Calculations on HfPd6Sc (P4/mmm) with HISS (remark: doubtful: the average over energy may be far from the value at the Fermi level itself, and can even change the other way) yield a mean density of states in a window of roughly ±0.4 eV centred on E_F of 0.142 states/eV per atom. With HSE06+D3(BJ), we obtain for PdPt2Te6 (P-31m) a mean density of states in a window of roughly ±0.4 eV centred on E_F of 0.292 states/eV per atom. With rev-vdW-DF2, we obtain for Al2C2Ti3V (P-3m1) a mean density of states in a window of roughly ±0.4 eV centred on E_F of 0.467 states/eV per atom. With PBEsol, we obtain for Ti-site Zr (site 2 of 2) in C4GaTi8 (I4/m) (4.17% Zr) a mean density of states in a window of roughly ±0.4 eV centred on E_F of 0.607 states/eV per atom. With HSE06, we obtain for Ca-site Zr in Ca3RhSr (R-3m) (1 in 21) a mean density of states in a window of roughly ±0.4 eV centred on E_F of 0.621 states/eV per atom. With PBEsol, we obtain for a neutral Te-on-S antisite in La8AsTe4S3 (R-3m) (32-atom cell) a mean density of states in a window of roughly ±0.4 eV centred on E_F of 0.496 states/eV per atom. Calculations on Ga-site Cd in Al3Ba5Ga2Sn (P-6m2) (25% Cd) with PBEsol yield a mean density of states in a window of roughly ±0.4 eV centred on E_F of 0.475 states/eV per atom. With PBEsol, we obtain for a neutral missing vanadium atom in Mg3Rh4V (P4/mmm) (32-atom cell) a mean density of states in a window of roughly ±0.4 eV centred on E_F of 0.621 states/eV per atom, a total magnetic moment per cell of 0.000 μB and a highest spin moment of any atom of 0.000 μB.